Q: What does rev-vdW-DF2 give for dissociation of adsorbed AlBrI into AlBr* and I* on Al-terminated Al3Ta(110) (remark: this method puts whole depositions too far uphill; the surface itself rearranges)?
A: The reaction energy (each species adsorbed separately) is 0.41 eV.

Q: What does rev-vdW-DF2 on r²SCAN+rVV10 geometries give for the reaction Si-N + H2S → Si-SH + H-N of one molecule with one Si-N bond in Si3N4 (amorphous) (single typical site: bond length 1.74 Å, Si under attack with 4 N neighbors, departing N with 3 Si neighbors and angles to the bond of 109° and 130°) (remark: the same calculation in r2SCAN+rVV10 missed its lab check on reaction energies; a learned potential made the glass; other bonds change too; the attacked bond doesn't fully break)?
A: The reaction energy (from the free gas and the empty glass, negative if favourable) is 2.48 eV.

Task: estimate the RPBE//rev-vdW-DF2 result for SiH2N(CH3)2* dissociation into N(CH3)2* and SiH2* on Mo(110) (remark: not checked against measurements).
Answer: reaction energy (each species adsorbed separately) -0.27 eV

Task: estimate the r²SCAN+rVV10//rev-vdW-DF2 result for the reaction Al(N(CH3)2)2Cl* → Al(N(CH3)2)2* + Cl* on Al-terminated RuAl(100) (remark: this method puts whole depositions too far uphill).
Answer: reaction energy (each species adsorbed separately) 0.76 eV